crystal & symmetry & theory & cell volume per atom [Å^3/atom] \\
\hline
Sc₂PdPt₃Zn₃ & Cm & PET-OMat-S (machine-learned potential) & 16.0 \\
InAlGa₃P₃As₂ & Cm & GFN1-xTB (tight binding) & 23.0 \\